DFT (r2SCAN) predicts that AgBaO₂ (space group P4/mmm) has a reflectivity at 450 nm of 13 %, a reflectivity at 550 nm of 23 %, a reflectivity at 633 nm of 44 % and a reflectivity at 650 nm of 46 %. r2SCAN+rVV10 gives Sb₅Se₈ (space group F4̄3m) a reflectivity at 450 nm of 38 %, a reflectivity at 550 nm of 38 %, a reflectivity at 633 nm of 36 % and a reflectivity at 650 nm of 37 %. DFT (r2SCAN) predicts that CuNiNb (space group Immm) has a reflectivity at 450 nm of 65 %, a reflectivity at 550 nm of 59 %, a reflectivity at 633 nm of 53 % and a reflectivity at 650 nm of 53 %. r2SCAN+rVV10 gives SbSe₂ (space group Cmcm) a reflectivity at 450 nm of 60 %, a reflectivity at 550 nm of 56 %, a reflectivity at 633 nm of 56 % and a reflectivity at 650 nm of 55 %. DFT (r2SCAN) predicts that Ni₂TiZr (space group R3̄m) has a reflectivity at 450 nm of 46 %, a reflectivity at 550 nm of 52 %, a reflectivity at 633 nm of 54 % and a reflectivity at 650 nm of 54 %. DFT (r2SCAN) predicts that Au₃Pd₄Sb (space group I4/mmm) has a reflectivity at 450 nm of 54 %, a reflectivity at 550 nm of 59 %, a reflectivity at 633 nm of 59 % and a reflectivity at 650 nm of 60 %. DFT (r2SCAN) gives Ga₂AgSc₅ (space group I4/mcm) a reflectivity at 450 nm of 36 %, a reflectivity at 550 nm of 43 %, a reflectivity at 633 nm of 57 % and a reflectivity at 650 nm of 59 %. DFT (r2SCAN) gives Ga₁₃Ag₂ (space group R3̄m) a reflectivity at 450 nm of 74 %, a reflectivity at 550 nm of 74 %, a reflectivity at 633 nm of 75 % and a reflectivity at 650 nm of 74 %. DFT (r2SCAN) gives Al₅MgSc₆ (space group Cmmm) a reflectivity at 450 nm of 55 %, a reflectivity at 550 nm of 60 %, a reflectivity at 633 nm of 61 % and a reflectivity at 650 nm of 61 %. r2SCAN+rVV10 predicts that niobium(IV) sulfide (space group R3̄m) has a reflectivity at 450 nm of 20 %, a reflectivity at 550 nm of 36 %, a reflectivity at 633 nm of 44 % and a reflectivity at 650 nm of 46 %. DFT (r2SCAN) gives V4SiC2S (space group P-6m2) a reflectivity at 450 nm of 43 %, a reflectivity at 550 nm of 53 %, a reflectivity at 633 nm of 57 % and a reflectivity at 650 nm of 56 %. DFT (r2SCAN) gives Ti₂AgS₄ (space group Fd3̄m) a reflectivity at 450 nm of 40 %, a reflectivity at 550 nm of 33 %, a reflectivity at 633 nm of 32 % and a reflectivity at 650 nm of 32 %. DFT (r2SCAN) predicts that AlGa₂Hf (space group I4/mmm) has a reflectivity at 450 nm of 62 %, a reflectivity at 550 nm of 53 %, a reflectivity at 633 nm of 48 % and a reflectivity at 650 nm of 48 %. r2SCAN+rVV10 predicts that La₆As₂TeS₃ (space group C2/m) has a reflectivity at 450 nm of 25 %, a reflectivity at 550 nm of 21 %, a reflectivity at 633 nm of 11 % and a reflectivity at 650 nm of 9 %. r2SCAN+rVV10 predicts that PtRu₂La₆Cl₃ (space group C2/m) has a reflectivity at 450 nm of 37 %, a reflectivity at 550 nm of 36 %, a reflectivity at 633 nm of 37 % and a reflectivity at 650 nm of 37 %. DFT (r2SCAN) predicts that Zn₉Pd₃Sr (space group C2/m) has a reflectivity at 450 nm of 61 %, a reflectivity at 550 nm of 70 %, a reflectivity at 633 nm of 74 % and a reflectivity at 650 nm of 75 %. r2SCAN+rVV10 gives In₃YTe₄ (space group R3̄m) a reflectivity at 450 nm of 49 %, a reflectivity at 550 nm of 43 %, a reflectivity at 633 nm of 37 % and a reflectivity at 650 nm of 36 %. DFT (r2SCAN) predicts that Zr₂Sb (space group I4/mmm) has a reflectivity at 450 nm of 40 %, a reflectivity at 550 nm of 47 %, a reflectivity at 633 nm of 54 % and a reflectivity at 650 nm of 55 %. r2SCAN+rVV10 predicts that NbRbSe₃ (space group Cmc2₁) has a reflectivity at 450 nm of 31 %, a reflectivity at 550 nm of 33 %, a reflectivity at 633 nm of 37 % and a reflectivity at 650 nm of 36 %. DFT (r2SCAN) predicts that RuScB₄ (space group Cmmm) has a reflectivity at 450 nm of 48 %, a reflectivity at 550 nm of 46 %, a reflectivity at 633 nm of 47 % and a reflectivity at 650 nm of 47 %. DFT (r2SCAN) gives Ru₄HfY₃ (space group R3̄m) a reflectivity at 450 nm of 37 %, a reflectivity at 550 nm of 45 %, a reflectivity at 633 nm of 49 % and a reflectivity at 650 nm of 49 %. DFT (r2SCAN) gives Nb4ZnC2S (space group P-6m2) a reflectivity at 450 nm of 51 %, a reflectivity at 550 nm of 48 %, a reflectivity at 633 nm of 55 % and a reflectivity at 650 nm of 58 %. DFT (r2SCAN) gives SnAg₂Ba (space group R3̄m) a reflectivity at 450 nm of 43 %, a reflectivity at 550 nm of 52 %, a reflectivity at 633 nm of 62 % and a reflectivity at 650 nm of 62 %. DFT (r2SCAN) predicts that AgZr₂ (space group C2/m) has a reflectivity at 450 nm of 57 %, a reflectivity at 550 nm of 58 %, a reflectivity at 633 nm of 58 % and a reflectivity at 650 nm of 57 %. DFT (r2SCAN) predicts that AlCaSr₂ (space group P4/mmm) has a reflectivity at 450 nm of 40 %, a reflectivity at 550 nm of 60 %, a reflectivity at 633 nm of 69 % and a reflectivity at 650 nm of 71 %. DFT (r2SCAN) predicts that SnTi₄N₂Se (space group P6̄m2) has a reflectivity at 450 nm of 46 %, a reflectivity at 550 nm of 47 %, a reflectivity at 633 nm of 53 % and a reflectivity at 650 nm of 53 %. DFT (r2SCAN) predicts that Pt₂IrRhLa₆ (space group R3) has a reflectivity at 450 nm of 41 %, a reflectivity at 550 nm of 45 %, a reflectivity at 633 nm of 48 % and a reflectivity at 650 nm of 49 %. DFT (r2SCAN) gives ZnAg₅Sc₆ (space group Immm) a reflectivity at 450 nm of 40 %, a reflectivity at 550 nm of 34 %, a reflectivity at 633 nm of 43 % and a reflectivity at 650 nm of 45 %. DFT (r2SCAN) gives AuBe12 (space group I4/mmm) a reflectivity at 450 nm of 48 %, a reflectivity at 550 nm of 43 %, a reflectivity at 633 nm of 45 % and a reflectivity at 650 nm of 46 %. DFT (r2SCAN) predicts that SnPd₂BaSb (space group P4/nmm) has a reflectivity at 450 nm of 39 %, a reflectivity at 550 nm of 46 %, a reflectivity at 633 nm of 58 % and a reflectivity at 650 nm of 58 %. DFT (r2SCAN) predicts that Zn₃Au₈ (space group C2/m) has a reflectivity at 450 nm of 55 %, a reflectivity at 550 nm of 74 %, a reflectivity at 633 nm of 84 % and a reflectivity at 650 nm of 85 %. DFT (r2SCAN) predicts that InZnPdBa (space group R3m) has a reflectivity at 450 nm of 32 %, a reflectivity at 550 nm of 67 %, a reflectivity at 633 nm of 66 % and a reflectivity at 650 nm of 65 %.